Simulation summary

| Compound | Symmetry | System | Method | Binding energy E_bind of the lowest momentum-direct exciton [eV] | Lowest bright exciton energy [eV] | Refractive index at 589 nm including excitonic effects |
|---|---|---|---|---|---|---|
| C3H12BN (trimethylamine borane) | R3m, rhombohedral | pressure: 3 GPa | G0W0+BSE | 1.700 | 8.006 | 1.639 |